Computed values

We ran PBEsol ΔSCF on r2SCAN+rVV10 geometries on a C atom (in C9H17N2Zr; bonded to 3 H and N; 1.6 Å above the adsorbate-free surface's top heavy atom) of the adsorbed product of the step ZrCp(NMe2)3 → Zr(C5H5)(NMe2)2* + NMe2* on HfO2(-111) (monoclinic, clean surface) (θ = 0.76 nm⁻²) (remark: not checked against measurements; the product may have lower forms) and found that its C 1s XPS peak shift on the binding-energy scale, referenced to the C site bonded to 3 H and N in the gas-phase ZrCp(NMe2)3 precursor is 0.20 eV.
When a C atom (in C4H10O2Sb; bonded to 2 H, O and C; one of 2 alike) of the adsorbed product of the step O-H* + Sb(OEt)3 → O-Sb(OEt)2* + EtOH on hydroxyl-covered (0001) face of alpha-Al2O3 bearing 15.3 bridged OH groups per square nanometre (θ = 0.73 nm⁻²) is calculated with PBEsol ΔSCF on r2SCAN+rVV10 geometries (remark: not checked against measurements; the product may have lower forms; less sure, as electrons probably drifted into a level that the hole pulls down), the core-level C 1s binding-energy shift (relative to C bonded to 2 H, O and C in gaseous Sb(OEt)3) is -1.41 eV.
When a C atom (in C6H18MoN3; bonded to 3 H and N; one of 6 alike) of the adsorbed product of the step O-H* + Mo(NMe2)4 → O-Mo(NMe2)3* + HNMe2 on low-cristobalite SiO2 (101) facet terminated by single silanols at 4.9/nm² (θ = 0.61 nm⁻²) is calculated with HSE06 ΔSCF on r2SCAN+rVV10 geometries (remark: not checked against measurements; the product may have lower forms), the C 1s CLS relative to C bonded to 3 H and one N in free tetrakis(dimethylamido)molybdenum is 0.38 eV.
We ran HSE06 ΔSCF on r2SCAN+rVV10 geometries on a C atom (bonded to 4 F) of intact adsorbed CF4 on beta-Si3N4 (0001) (clean surface) (θ = 0.67 nm⁻²) (remark: not checked against measurements; the surface is metastable, as it has a lower form; at best metastable, as a reacted form is lower; less sure, as electrons probably drifted into a level that the hole pulls down) and found that its C 1s core-level shift with respect to C bound to 4 F atoms in gaseous CF4 is -0.20 eV.
When a C atom (in CH3; bonded to 3 H, and to Si of the surface) of reacted SiMe3Cl (split into C2H6ClSi (on C and Si) and CH3 (on Si)) on bare 4H-SiC(11-20) (coverage 0.93 per nm²) is calculated with r2SCAN ΔSCF on r2SCAN+rVV10 geometries (remark: not checked against measurements; other products may be lower), the core-level shift (CLS) of C 1s relative to the C atom with 3 H and one Si as nearest neighbors in the free Me3SiCl molecule is -1.35 eV, the initial-state component of the C 1s core-level shift (CLS) with respect to C bonded to 3 H and Si in the free SiMe3Cl molecule is 0.44 eV and the core-hole screening contribution to the carbon 1s shift relative to C bonded to 3 H and Si in gaseous Me3SiCl is -1.79 eV.
When a C atom (bonded to H and 2 C, and to 3 Ru of the surface) of intact adsorbed HfCp2Me2 on bare Ru(0001) slab (θ = 0.99 nm⁻²) is calculated with r2SCAN ΔSCF on r2SCAN+rVV10 geometries (remark: not checked against measurements; partly dissociated, with a bond stretched by over 18%), the core-level C 1s binding-energy shift (relative to C bonded to H, 2 C and Hf in gaseous HfCp2Me2, after adding the adsorbate-free surface's work function) is -0.21 eV, the initial-state part of the C 1s shift (relative to C bonded to H, 2 C and Hf in gaseous HfCp2Me2, after adding the adsorbate-free surface's work function) is 2.47 eV and the final-state (screening) part of the C 1s shift (relative to C bonded to H, 2 C and Hf in gaseous HfCp2Me2, after adding the adsorbate-free surface's work function) is -2.68 eV.
We ran r2SCAN ΔSCF on r2SCAN+rVV10 geometries on a C atom (in C5H5N; bonded to H and 2 C; one of 3 alike) of reacted pyridine (inserted into a surface Si-Si bond) on dimerized Si(100) (2×1) with a monolayer of F, one on each dimer atom (θ = 0.85 nm⁻²) (remark: not checked against measurements; other products may be lower) and found that its C 1s core-level shift relative to C bonded to H and 2 C in gas-phase pyridine, averaged over 3 such atoms is -0.67 eV, its initial-state part of the C 1s shift (relative to C bonded to H and 2 C in gaseous pyridine, a mean over 3 such atoms) is 1.02 eV and its final-state (screening) part of the C 1s shift (relative to C bonded to H and 2 C in gaseous pyridine, a mean over 3 such atoms) is -1.69 eV.